When orthorhombic Ba₂Si (barium silicide) (space group No. 62) is calculated with vdW-DF2, the calculated electronic gap between occupied and empty levels is 0.026 eV.
We ran HSE on monoclinic intermetallic Y₂₃ScPd₄Ni₄ (space group No. 6) and found that its calculated electronic gap between occupied and empty levels is 0.000 eV.
We ran SOGGA on Ga_Sn in cubic CsRbSnI₆ (cesium rubidium tin iodide) (space group No. 216) (1 in 4) and found that its calculated electronic gap between occupied and empty levels is 0.000 eV.
We ran r²SCAN on neutral Teᵢ in monoclinic Cd₃Hg₂ZnTe₆ (cadmium mercury zinc telluride) (space group No. 6) (24-atom cell) (remark: doubtful: the cell, or its vacuum, may be too small for this result) and found that its calculated electronic gap between occupied and empty levels is 0.000 eV.
When a neutral F interstitial in LaNiO6At (space group P312) (27-atom cell) is calculated with LC-ωPBE, the calculated electronic gap between occupied and empty levels is 5.784 eV, the total spin moment ms of the cell is 1 μB and the largest on-site spin moment is 0.155 μB.
We ran LDA+U on SrCaCu2F8 (space group I-4) and found that its calculated electronic gap between occupied and empty levels is 2.828 eV.
When Ag_Zn in rhombohedral Mg₄Zn₃O₇ (magnesium zinc oxide) (space group No. 146) (1 in 6) is calculated with DD-PBE0, the calculated electronic gap between occupied and empty levels is 2.367 eV, the total spin moment ms of the cell is 1 μB and the largest on-site spin moment is 0.462 μB.
We ran vdW-DF3-opt2 on a neutral Pd-on-Zr antisite in ZrPdSi (space group Pnma) (24-atom cell) and found that its calculated electronic gap between occupied and empty levels is 0.000 eV.
When tetragonal YbOBr (space group No. 129) is calculated with r²SCAN (remark: 4f levels left out), the calculated electronic gap between occupied and empty levels is 4.767 eV.
When Hg substituting for Ag (10-fold site) in SrAgO2 (space group C2/m) (1 in 6) is calculated with HSE, the calculated electronic gap between occupied and empty levels is 0.000 eV.
We ran HSE on Si_Sn in rhombohedral intermetallic Ca₄ZnSn₂ (space group No. 166) (1 in 8) and found that its calculated electronic gap between occupied and empty levels is 0.000 eV.
We ran GGA-PBEsol on Se_As in orthorhombic RbNaPtAs₂ (rubidium sodium platinum arsenide) (space group No. 63) (1 in 16) and found that its calculated electronic gap between occupied and empty levels is 0.000 eV.
When Li_Si in zincblende SiGe (1 in 27) is calculated with GGA-PBEsol, the calculated electronic gap between occupied and empty levels is 0.000 eV.
When N_S in rhombohedral HgCdSTe (space group No. 160) (1 in 7) is calculated with HSE, the calculated electronic gap between occupied and empty levels is 0.000 eV.
We ran DFT-LDA on antifluorite Mg₂Ge (space group No. 225) and found that its calculated electronic gap between occupied and empty levels is 0.118 eV and its calculated max. energy gap near EF is 0.456 eV. Experimentally, it has a band gap of 0.53 eV (300 K, indirect).
When neutral Vac_In (site 1 of 4) in monoclinic In₆N₅As (space group No. 8) (36-atom cell) is calculated with r2SCAN+D4, the calculated electronic gap between occupied and empty levels is 0.000 eV.